{"formula": "orthorhombic SiGe(100) surface", "sg": "Iba2", "case": "13.5 Å film, hydrogen-capped", "xc": "LDA", "remark": "doubtful: it includes the strain energy of another functional's geometry", "surface energy referenced to the bulk and molecular H2 [J/m²]": 0.152}